| Crystal | Space group | Functional | Result |
|---|---|---|---|
| MgTa2N3 (magnesium tantalum nitride) | P6_3/mcm, No. 193 | r²SCAN | mean Bader atomic volume of magnesium 4.3 Å^3; mean Bader atomic volume of tantalum 11.1 Å^3; mean Bader atomic volume of nitrogen 11.6 Å^3 |
| intermetallic YbNiGa2 | Cmcm, No. 63 | r²SCAN | mean Bader atomic volume of ytterbium 16.1 Å^3; mean Bader atomic volume of nickel 15.8 Å^3; mean Bader atomic volume of gallium 18.4 Å^3 |
| Ag3AsS3 | C2/c | r²SCAN | mean Bader atomic volume of silver 20.7 Å^3; mean Bader atomic volume of arsenic 20.6 Å^3; mean Bader atomic volume of sulfur 23.3 Å^3 |
| alpha-(O2)AuF6 | - | r²SCAN+rVV10 | mean Bader atomic volume of gold 11.2 Å^3; mean Bader atomic volume of oxygen 10.6 Å^3; mean Bader atomic volume of fluorine 13.5 Å^3 |